{"formula": "SmSbTe", "sg": "P4/nmm, No. 129", "case": "+3% biaxial strain in (110), no Poisson relaxation", "xc": "DFT (PBE)", "average DOS within approximately ±0.2 eV of the Fermi level [states/eV per atom]": 2.522, "spin polarisation near the Fermi level [%]": 79.07, "maximum spin magnetic moment on a single atom [μB]": 5.353, "energy difference ΔE with respect to the unstrained lattice [meV atom⁻¹]": 15.62, "average in-plane stress (tensile positive) [GPa]": 2.633}
{"formula": "In3AlP2As2", "sg": "Cm, No. 8", "case": "+4.5% equibiaxial strain in (100)", "xc": "DFT (PBEsol)", "a-axis lattice constant [Å]": 13.43, "b-axis lattice constant [Å]": 4.333, "c lattice constant [Å]": 7.521, "ρ [g cm⁻³]": 4.506, "mean nearest-neighbor separation [Å]": 2.528, "shortest In–neighbor distance in the first coordination shell [Å]": 2.565}
{"formula": "Au2O3Cl", "sg": "R-3m, No. 166", "xc": "SCAN", "remark": "doubtful", "average DOS within approximately ±0.4 eV of the Fermi level [states/eV per atom]": 0.805}
{"formula": "SiGe5", "sg": "P21, No. 4", "xc": "DFT (PBEsol)", "ρ [g cm⁻³]": 5.432, "mean nearest-neighbor separation [Å]": 2.446, "a-axis lattice constant [Å]": 5.877, "b-axis lattice constant [Å]": 5.869, "c lattice constant [Å]": 6.935, "β (conventional cell) [deg]": 90.19}
{"formula": "willemite-II Si3N4", "sg": "I-43d", "case": "-1.5% uniaxial strain along [111]", "xc": "PET-OMat-S+D3(BJ) (machine-learned potential)", "energy difference ΔE with respect to the unstrained lattice [meV atom⁻¹]": 3.498, "σ (uniaxial, tension positive) [GPa]": -7.770}
{"formula": "Ge3C", "sg": "P3m1, No. 156", "xc": "DFT (PBE)", "V/N [Å³/atom]": 18}
{"formula": "Al2Si2O7", "sg": "C2/c, No. 15", "xc": "DFT (PBEsol)", "a-axis lattice constant [Å]": 6.929, "b-axis lattice constant [Å]": 7.682, "c lattice constant [Å]": 9.426, "ρ [g cm⁻³]": 3.160, "mean nearest-neighbor separation [Å]": 1.651, "β (conventional cell) [deg]": 111.5, "experiment": "Al2Si2O7 (metakaolinite): density = 2.6 g/cm³ (298 K)"}
{"formula": "zincblende gallium arsenide", "sg": "F-43m, No. 216", "case": "+1% equibiaxial strain in (110)", "xc": "DFT (PBEsol)", "ρ [g cm⁻³]": 5.219, "mean nearest-neighbor separation [Å]": 2.458, "shortest As–neighbor distance in the first coordination shell [Å]": 2.458, "maximum first-shell bond length around arsenic [Å]": 2.469, "(110) out-of-plane strain [%]": -0.518, "experiment": "unstrained GaAs (F-43m): density = 5.32 g/cm³ (semi-insulating)"}
{"formula": "beta-tin", "case": "-1.5% equibiaxial strain in (001)", "xc": "PBE+SOC", "average DOS within approximately ±0.2 eV of the Fermi level [states/eV per atom]": 0.481, "Fermi velocity averaged over the Fermi surface [10⁵ m/s]": 12.14}
{"formula": "VNbO4", "sg": "Cmmm, No. 65", "xc": "DFT (PBEsol)", "V/N [Å³/atom]": 11}
{"formula": "MoSiC2", "sg": "R3m, No. 160", "xc": "DFT (PBE)", "ΔE_f [eV/atom]": 0.3}
{"formula": "SrGa2As2", "sg": "P21/c", "xc": "MACE-MPA-0 (machine-learned potential)", "V/N [Å³/atom]": 25}
{"formula": "W3Se5S", "case": "sheet, +2% biaxial strain in its plane", "xc": "DFT (PBEsol)", "remark": "doubtful", "ionization potential (IP) [eV]": 5.2}
{"formula": "CdZnS2", "sg": "P3m1, No. 156", "case": "+3% [11-20] uniaxial strain", "xc": "PW91", "V/N [Å³/atom]": 23}
{"formula": "HfSnSi2O8", "sg": "I-4m2, No. 119", "xc": "HSE06@PBE", "theoretical lowest direct bandgap [eV]": 4.395}
{"formula": "RuCoCu2", "sg": "Fm-3m, No. 225", "xc": "SevenNet-l3i5 (machine-learned potential)", "V/N [Å³/atom]": 13}
{"formula": "YSc2InN4", "sg": "I4/mmm, No. 139", "case": "-1.6% [110] uniaxial strain", "xc": "DFT (PBEsol)", "electron band mass [m_0]": 0.31}
{"formula": "TiSi", "sg": "Cmmm", "xc": "r2SCAN meta-GGA", "average DOS within approximately ±0.2 eV of the Fermi level [states/eV per atom]": 0.522}
{"formula": "FeScO2Cl2", "case": "2D sheet", "xc": "DFT (PBEsol)", "remark": "not the ground state", "magnetic moment per atom [μB per atom]": 0.8}
{"formula": "YPb3", "sg": "Pm-3m, No. 221", "xc": "DFT (PBEsol)", "direction-averaged ρλ [10⁻¹⁶ Ω m²]": 10.04}
{"formula": "Co3Pd", "sg": "P-6m2", "xc": "SevenNet-0 (machine-learned potential)", "V/N [Å³/atom]": 12}
{"formula": "BaSrZr2O6", "sg": "P4/mmm, No. 123", "case": "+3.6% equibiaxial strain in (001)", "xc": "GLLB-SC", "electron band mass [m_0]": 0.63}
{"formula": "In5Au2Sb7", "sg": "R3m", "xc": "MACE-MPA-0 (machine-learned potential)", "Voigt–Reuss–Hill shear modulus [GPa]": 8.63, "Hill-averaged Young's modulus [GPa]": 24.25, "second-order elastic constant C11 [GPa]": 68.90, "second-order elastic constant C12 [GPa]": 35.03, "second-order elastic constant C13 [GPa]": 27.56, "second-order elastic constant C33 [GPa]": 64.41}
{"formula": "Sr2PbTiO6", "sg": "P4mm, No. 99", "case": "+4.5% shear, axes [110] and [001]", "xc": "DFT (PBE)", "mean nearest-neighbor separation [Å]": 2.093, "shortest Sr–neighbor distance in the first coordination shell [Å]": 2.513}
{"formula": "CdPbSSe", "sg": "R3m, No. 160", "xc": "DFT (PBE)", "V/N [Å³/atom]": 32}
{"formula": "InAlSb2", "sg": "P3m1", "xc": "r2SCAN meta-GGA", "V/N [Å³/atom]": 32}
{"formula": "Pb2HfTiO6", "sg": "P4mm, No. 99", "xc": "PW91", "hole effective mass (harmonic mean over directions) [m_0]": 0.514}
{"formula": "Al3AsSb2", "sg": "Imm2, No. 44", "case": "+2.4% biaxial strain in (001), no Poisson relaxation", "xc": "r2SCAN meta-GGA", "theoretical lowest direct bandgap [eV]": 1.497}
{"formula": "galena (lead sulfide)", "sg": "Fm-3m, No. 225", "xc": "GW (G0W0 from PBE)", "theoretical bandgap [eV]": 0.6, "experiment": "band gap = 0.41 eV (direct)"}
{"formula": "beta-zirconium", "xc": "SCAN", "theoretical bandgap [eV]": 0.0, "experiment": "band gap = 0 eV (β (bcc), metallic, no gap)"}
{"formula": "Zn4Se3S", "sg": "Pm-3m, No. 221", "xc": "DFT (PBE)", "remark": "without LO-TO splitting", "highest Γ-point phonon frequency [1/cm]": 177}
{"formula": "Ge3SiO8", "sg": "R-3", "xc": "DFT (PBE)", "remark": "doubtful", "hole effective mass (harmonic mean over directions) [m_0]": 0.932}